Within r2SCAN+rVV10, the reaction Hf-O + NH3 → Hf-NH2 + H-O of one molecule with one Hf-O bond in amorphous La2Hf2O7 (at one 1.99 Å bond picked for a low product, with the attacked Hf bonded to 5 O, and the leaving O to 2 Hf and 2 La at angles of 95°, 124° and 127° to the bond, before the molecule comes) (remark: a learned potential made the glass) is found to have a net atomic charge on the attacked Hf (Bader) of 2.53 e and an AIM charge on the departing oxygen atom of -1.37 e.
Within HSE06-D3(BJ)//r2SCAN+rVV10, the reaction H* + H* → H2(g) (recombinative desorption) at two bonded surface atoms (Sc-H and N-H) on otherwise clean GaN(10-10) surface (cell cross-section 1.32 nm² parallel to the surface) (remark: r2SCAN+rVV10 missed its lab check on barriers) is found to have an activation energy of 0.98 eV, a reverse activation energy from the adsorbed products of 0.23 eV and a max(E_j − E_i) over all states i and later states j of the reaction path, including the desorbed state of 1.04 eV.
Within r2SCAN, tetragonal (P42/nmc) ZrO2 with Sc on 3.12% of the cation sites and H on 1.56% of the anion sites (stress-free, one quasi-random Zr31ScO63H cell) (remark: not checked against measurements) is found to have a smallest pseudocubic lattice constant of 5.090 Å, an intermediate axis length of the pseudocubic unit cell of 5.090 Å and a longest cell edge in the pseudocubic setting of 5.219 Å.
Within r2SCAN+rVV10//rev-vdW-DF2, the reaction Ru(CH2CHCHCH2)(CO)3(g) + 3/8 (CH3)3CNH2(g) → Ru(s) + 11/8 CH2CHCHCH2(g) + 3/8 CH3CCH(g) + 3/2 CO2(g) + 3/8 HCN(g) (remark: this method missed its lab check, putting depositions too far uphill) is found to have a reaction energy (electronic) of 1.54 eV, a free energy change of the reaction at 200 °C, 1 bar of each gas of -0.12 eV, a free energy change of the reaction at 300 °C, 1 bar of each gas of -0.44 eV and a free energy change of the reaction at 400 °C, 1 bar of each gas of -0.75 eV.
Within r2SCAN, Ga on Si's site next to Sn on Si's site in alpha-quartz SiO2 (space group P3221) (in its lowest form at each charge) (remark: the pair may not be bound; not checked against measurements) is found to have a relaxation volume at charge -1, Fermi level at the top of the valence band of 23.2 Å^3, a V_rel (q = -1, E_F = CBM) of 8.3 Å^3, a strain derivative of the defect formation energy, dE_f/dε, for biaxial tension in the (001) plane, q = -1, E_F at the VBM of -110 meV/%, a dE_f/dε for uniaxial stress ∥ [100] (ε > 0 in tension, q = -1, E_F = E_VBM, min. over orientations) of -77 meV/% and a formation energy change per unit tensile strain under [100] uniaxial stress, highest value over orientations, q = -1, E_F at the valence band maximum of -18 meV/%.
Al(CH3)2Cp adsorbed on Al-terminated NiAl(100) was studied in rev-vdW-DF2 (remark: this method missed its lab check; an adsorbate's ring lies on the surface, and has nearly left its metal), where its formation energy (against Al(CH3)2Cp(g)) equals -2.70 eV and its formation energy E_f with respect to solid aluminum and gaseous CH4 and H2 equals 4.34 eV.
Within optB86b-vdW, monolayer SnSSe on monolayer PtSe2, S-Sn-Se from the bottom, in AbC CbA stacking (stacking listed bottom to top, anions in uppercase, layers strained to a common in-plane lattice constant) (remark: not checked against measurements; rough, as the gap is nearly or fully closed) is found to have a change in electrostatic potential from the bottom vacuum to the top vacuum of 329.2 mV.
Within PBEsol ΔSCF on r2SCAN+rVV10 geometries, an O atom (bonded to 2 Si and Ti of the surface) of reacted W(CO)6 (split into C6O5W (on Si and Ti) and O (on Si and Ti)) on bare TiSi2 (001) substrate (C54 phase) (at a coverage of 0.64/nm²) (remark: its lab check passed, but had no case like this; the thin slab distorts; the surface is metastable, as it has a lower form; other products may be lower) is found to have an O 1s binding energy (referenced to the Fermi level, calibrated to one measured line) of 531.41 eV.
Si-Si bond cleavage in Si(SiH3)F2-SiH3 (a cluster model of silicon) by HF2⁻ in aqueous solution (1 M etchant, 6 more waters treated explicitly, associative channel) was studied in r2SCAN-D4/SMD//B3LYP-D4 (remark: this method missed its lab check), where its ΔG(separated reactants → reactant complex) at 25 °C equals 20.6 kJ mol⁻¹, its ΔG‡(TS1) vs. separated reactants (Si–F formation, 25 °C) equals 25.4 kJ mol⁻¹, its G(first intermediate, adduct) − G(separated reactants) at 25 °C equals 2.9 kJ mol⁻¹, its G_rel of the second TS (H transfer and Si–F bond formation, 25 °C, zero at the isolated reactants) equals 30.2 kJ mol⁻¹, its Gibbs energy ΔG of the 2nd intermediate (addition complex) relative to the infinitely separated reactants at 25 °C equals 7.8 kJ mol⁻¹ and its G(Int3) − G(separated reactants) at 25 °C (Int3: bond cleaved, new group on the centre) equals 27.4 kJ mol⁻¹.
Al(CH3)2* on Al-terminated θ-CuAl2(001) with 2.2 dmap/nm² (1.83 nm² cell, dmap: 1-dimethylamino-2-propoxide) was studied in rev-vdW-DF2 (remark: the surface itself rearranges), where its net atoms-in-molecules (AIM) charge of the adsorbate equals 0.11 e, its change in work function due to adsorption equals 0.35 eV and its highest harmonic vibrational frequency of the adsorbate equals 3011 cm-1.
Vanadium impurity atoms dissolved in B2Zr (space group P6/mmm, #191) (element-rich limits at μ_i = μ_i(pure element) or where a vacancy formation energy reaches zero, other compounds neglected) was studied in r2SCAN (remark: this method missed its lab check; may not be converged with the cell's size; this route is in doubt), where its equilibrium activation energy for diffusion by the Zr vacancy mechanism, relative to its most stable site (Zr-rich limit) equals 10.46 eV and its equilibrium E_a for Zr-vacancy-assisted diffusion from the ground-state site, B-rich equals 7.26 eV.
The Ti_Al–Y_Al complex in AlN (charge +1, atom: Ti with 4 N at 1.88 to 1.96 Å, part of the defect) was studied in HSE06 ΔSCF on r2SCAN geometries (remark: such values missed their lab check, which had only other elements), where its Ti 2p XPS chemical shift vs. Ti on the Al site (q = +1) equals -0.18 eV.
the reaction Ta(CH3)3Cl2(g) + 35/4 SiH2Cl2(g) → TaSi2(s) + 15/4 SiCl4(g) + 3 SiH3CH3(g) + 2 H2(g) + 9/2 HCl(g) was studied in RPBE//rev-vdW-DF2 (remark: this method missed its lab check, putting depositions too far uphill), where its reaction energy (electronic) equals 0.71 eV, its free energy change of the reaction at 200 °C, 1 bar of each gas equals -0.63 eV, its free energy change of the reaction at 300 °C, 1 bar of each gas equals -0.89 eV and its free energy change of the reaction at 400 °C, 1 bar of each gas equals -1.14 eV.
A surface Pt atom (bonded to 9 Pt, and to C of the adsorbate; 1.0 Å below the adsorbate-free surface's top heavy atom; one of 2 alike) beside the adsorbed product of the step Ru(dmbd)(CO)3 → Ru(dmbd)(CO)2* + CO* (dmbd = 2,3-dimethylbutadiene) on Pt(111), with a quarter layer of O in fcc hollows (2×2) (coverage 0.94 per nm²) was studied in r2SCAN ΔSCF on r2SCAN+rVV10 geometries (remark: its lab check passed, but had no case like this; the program warned about the relaxation's electronic state; the product may have lower forms), where its Pt 4f7/2 binding energy (referenced to the Fermi level, calibrated to one measured line) equals 71.41 eV, its Pt 4f7/2 core-level shift with respect to the substrate line equals 0.35 eV, its initial-state contribution to the substrate-referenced platinum 4f7/2 binding-energy shift equals -0.13 eV and its Pt 4f7/2 core-level shift from the substrate line (final-state part only) equals 0.48 eV.
The W_Hf–Y_Hf complex in ordered Hf0.5Zr0.5O2 (space group Pc, #7) (polar orthorhombic phase, Hf and Zr in alternate (001) planes, charge -1, spin 1, about C1 symmetry, nucleus: O with 1 W at 2.10 Å, 2 Zr at 2.17 to 2.25 Å and 1 Hf at 2.23 Å, 2.1 Å from the atom with the most spin) was studied in DD-PBE0 on HSE06 geometries, where its a_iso(¹⁷O) equals 1.26 MHz, its ¹⁷O anisotropic hfi parameter (A∥ − a)/2 equals 1.94 MHz, its ¹⁷O NQCC equals 1.54 MHz and its net spin within the atom's Voronoi cell equals 0.062 electrons.
the protonolysis reaction Ta(OH)Cl4(g) + H2O(g) → Ta(OH)2Cl3(g) + HCl(g) was studied in transition-state theory with Eckart tunneling on r2SCAN-D4//ωB97X-D3(BJ) (remark: the same calculation in ωB97M-V missed its lab check on rates), where its log10 k at 100 °C (high-pressure limit, k in cm³ molecule⁻¹ s⁻¹) equals -13.1, its log10 k at 200 °C (high-pressure limit, k in cm³ molecule⁻¹ s⁻¹) equals -13.2, its log10 k at 300 °C (high-pressure limit, k in cm³ molecule⁻¹ s⁻¹) equals -13.2 and its log10 k at 400 °C (high-pressure limit, k in cm³ molecule⁻¹ s⁻¹) equals -13.2.
the aqueous cleavage of the Ge-O bond of Ge(GeH3)(OH)2-OGeH3 (a cluster model of germanium's native oxide) by HF with H3O⁺ (associative reaction path, 1 M etchant as a preformed complex, 3 added explicit waters) was studied in r2SCAN-D4/SMD//B3LYP-D4 (remark: this method missed its lab check), where its ΔG(separated reactants → reactant complex) at 25 °C equals 12.0 kJ mol⁻¹, its free energy of TS1 (Ge–F formation with H transfer) relative to the isolated reactants at 25 °C equals 27.7 kJ mol⁻¹, its G(first intermediate, adduct) − G(separated reactants) at 25 °C equals 2.2 kJ mol⁻¹, its free energy of the hydrogen-transfer transition state TS2 with respect to the isolated reactants at 25 °C equals 10.0 kJ mol⁻¹, its Gibbs energy ΔG of the 2nd intermediate (addition complex) relative to the infinitely separated reactants at 25 °C equals 12.9 kJ mol⁻¹ and its free energy of the third transition state (Ge-O bond breaking) with respect to the isolated reactants at 25 °C equals 20.0 kJ mol⁻¹.
Within DD-PBE0 on HSE06 geometries, the As_Ge–Va_O complex in rutile GeO2 (charge 0, spin 1/2, about Cs symmetry, nucleus: O with 2 Ge at 1.84 to 1.85 Å and 1 As at 2.00 Å, 3.49 Å from the atom with the most spin, mean of 2 alike) (remark: this charge is never the stable one) is found to have an a_iso(¹⁷O) of -18.0 MHz, a ¹⁷O anisotropic hfi parameter (A∥ − a)/2 of -2.83 MHz, a ¹⁷O NQCC of 7.62 MHz and a net spin within the atom's Voronoi cell of 0.017 electrons.
ZrCl4 on clean Au(111) (coverage 0.86 × 10¹⁴ cm⁻², molecular state) was studied in r2SCAN+rVV10 (remark: this method missed its lab check; the real surface's reconstruction is left out), where its adsorbate binding energy E_b (more negative = stronger binding) equals -0.78 eV.
zinc and titanium co-doped AlN, hexagonal BN-like polymorph with planarity enforced, 16.7% and 16.7% of cation sites respectively (in-plane lattice fixed to that of wurtzite (0001) at 0% biaxial strain, one Al32Zn8Ti8N48 special quasirandom structure) was studied in r2SCAN+rVV10 (remark: not checked against measurements), where its lattice constant a equals 3.164 Å and its lattice parameter c equals 4.510 Å.
the decomposition Al(C2H5)I* → AlI* + C2H5* on CuAl(001) in its η2 phase (Al/Cu-terminated, axes b < c < a) was studied in r2SCAN+rVV10//rev-vdW-DF2 (remark: the same calculation in rev-vdW-DF2 missed its lab check), where its activation energy (E_a) relative to the adsorbed reactant state equals 0.70 eV.
The Nb_Hf–O_i complex in monoclinic HfO2 (space group P21/c, #14) (charge -2, spin 1/2, about C1 symmetry, nucleus: O with 2 Hf at 2.02 to 2.10 Å and 1 Nb at 2.05 Å, 2.05 Å from the atom with the most spin) was studied in DD-PBE0 on HSE06 geometries, where its a_iso(¹⁷O) equals 2.85 MHz, its ¹⁷O anisotropic hfi parameter (A∥ − a)/2 equals -4.51 MHz, its ¹⁷O NQCC equals -1.83 MHz and its net spin within the atom's Voronoi cell equals 0.039 electrons.
Within rev-vdW-DF2//r2SCAN+rVV10, the etch step *OH + *OH → *O + H2O(g) (H2O forming from OH and a neighbouring OH; once the site has reacted with 2 HBr) on pristine NiO(100) surface (simulation cell with a 1.38 nm² cross-section parallel to the surface) (remark: not checked against measurements; no Hubbard U; the initial surface may have a lower form) is found to have a ΔE_rxn before desorption of the products of 0.83 eV.
A Zn atom (with a share of the trapped electrons; neighbours O at 2.00, 2.08 and 2.24 Å; nearest metal Zn at 2.44 Å; 1.53 Å from the defect) at an O vacancy (charge 0; the missing O was bonded to 3 Zn; nearest metals Zn at 1.5 Å, Zn at 1.7 Å, Zn at 1.7 Å, Zn at 2.9 Å and Zn at 3.2 Å) in amorphous indium-zinc oxide (1:2 In:Zn) was studied in r2SCAN (remark: a learned potential made the glass), where its change in atomic-sphere s occupancy Δn_s (same atom, with the defect minus without) equals 0.06.